Calculated properties

Q: What does WC give for ordered Ta0.5Nb0.5C in P-6m2, No. 187?
A: The density of states within about 0.2 eV of the Fermi level is 0.404 states/eV per atom.

Task: estimate the DFT-LDA result for MnHg3Se4 in P-43m.
Answer: density of states within about 0.2 eV of the Fermi level 0.085 states/eV per atom, spin polarisation near the Fermi level 33.91 %, largest spin moment on one atom 3.925 μB, magnetocrystalline anisotropy (positive for an easy axis) 0.000 meV/atom, magnetocrystalline anisotropy per volume (positive for an easy axis) 0.000 MJ/m³ and orbital moment of the most magnetic element 0.015 μB

Task: estimate the HISS result for AgAl4 in R-3m, No. 166 (-2.4% [1-100] uniaxial strain).
Answer: density of states within about 0.2 eV of the Fermi level 0.242 states/eV per atom, energy relative to the unstrained cell 4.504 meV/atom and uniaxial stress, positive in tension -3.443 GPa

Q: What does DFT-LDA give for IrCuO4 in Cmmm, No. 65?
A: The density of states within about 0.2 eV of the Fermi level is 0.748 states/eV per atom, the spin polarisation near the Fermi level is 14.54 % and the largest spin moment on one atom is 0.137 μB.

Q: What does rMGGAC give for cubic K2IrBr6?
A: The density of states within about 0.2 eV of the Fermi level is 0.962 states/eV per atom.

Q: What does AM05 give for Au2AgSn4 in R-3m, No. 166 (at a pressure of 4.5 GPa)?
A: The density of states within about 0.2 eV of the Fermi level is 0.389 states/eV per atom.

Q: What does r²SCAN-L give for YGe3 in Cmcm, No. 63?
A: The density of states within about 0.2 eV of the Fermi level is 0.306 states/eV per atom.

Q: What does r²SCAN+rVV10 give for Zr2Mo2CrC5 in R3m (+2% uniaxial strain along [0001])?
A: The density of states within about 0.2 eV of the Fermi level is 0.254 states/eV per atom, the spin polarisation near the Fermi level is 11.60 % and the largest spin moment on one atom is 2.263 μB.

Q: What does HSE give for Fe4Co5 in I4/mmm, No. 139?
A: The density of states within about 0.2 eV of the Fermi level is 0.276 states/eV per atom, the spin polarisation near the Fermi level is -23.57 % and the largest spin moment on one atom is 3.244 μB.

Task: estimate the HSE06+D3(BJ) result for Hf3SSeTe4 in P3m1, No. 156 (at a pressure of 4 GPa).
Answer: density of states within about 0.2 eV of the Fermi level 0.134 states/eV per atom

Q: What does GGA-PBEsol give for In4SbSe3 in I4/mmm, No. 139 (+1% (001) biaxial strain)?
A: The density of states within about 0.2 eV of the Fermi level is 0.361 states/eV per atom, the energy relative to the unstrained cell is 1.769 meV/atom and the mean in-plane stress, positive in tension is 1.178 GPa.

Task: estimate the DFT-LDA result for SrZn4Sn in F-43m, No. 216.
Answer: density of states within about 0.2 eV of the Fermi level 0.451 states/eV per atom